{"compound": "orthorhombic Mo2WPt6Cu3", "space_group": "Cmmm", "system": "under biaxial strain of -1% in the (001) plane", "method": "HISS", "theoretical band gap [eV]": 0.00}